First-principles data

| formula | symmetry | case | theory | remark | diffusion activation energy at the equilibrium vacancy concentration, bulk Si reference [eV] |
|---|---|---|---|---|---|
| Ti3SiC2 | P63/mmc, No. 194 | lithium diffusion via vacancies, Si-site substitutional–vacancy pair, vacancy also on the Si site | PBEsol on r2SCAN geometries | the same calculation in r2SCAN missed its lab check; diffusion in real samples may be far faster | 3.39 |